Simulation summary

clean (100)-oriented TiN surface, inhibitor layer of (dimethylamino)trimethylsilane (bound by SiMe3(NMe2) → SiC5H14N* + ½ H2), 1.78 nm² cell; optB88-vdW//r2SCAN+rVV10 (remark: r2SCAN+rVV10 missed its lab check on layers' densities and losses; its electronic state is in doubt; this layer may not form); reaction energy per added molecule (from 0 to 0.6 per nm²) -0.88 eV; reaction energy per added molecule (from 0.6 to 1.1 per nm²) -1.06 eV; reaction energy per added molecule (from 1.1 to 1.7 per nm²) -0.95 eV; reaction energy per added molecule (from 1.7 to 2.2 per nm²) -0.84 eV; reaction energy per added molecule (from 2.2 to 2.8 per nm²) 1.34 eV
clean Cu(100), ordered monolayer of the phosphonic acid C2H7O3P (R-PO(OH)2 → RPO3H* + ½ H2, R = ethyl); optB88-vdW on rev-vdW-DF2 geometries (remark: not checked against measurements; a small difference, which magnifies errors; at one density or more, a proton has passed between the heads, so the equation gives their average form); reaction energy per added molecule (on going from 4.51 to 5.26 per nm², negative if favourable) -2.2 eV